DFT-r2SCAN run on tetragonal Sr₂Cu₄AgAs₃ (P-4m2, #115) finished: calculated band gap = 0.00 eV
r²SCAN+rVV10 run on trigonal Pr₂H₂Br₃Cl (P3m1, #156) finished: m*_DOS (electrons) = 5.3 m_0, effective density of states in the conduction band at 300 K = 3.1e+20 per cm³, spacing of the two lowest CBs = 0.00 eV, hole mass = 1.7 m_0, hole density-of-states effective mass = 1.7 m_0, Nv at 300 K = 5.4e+19 per cm³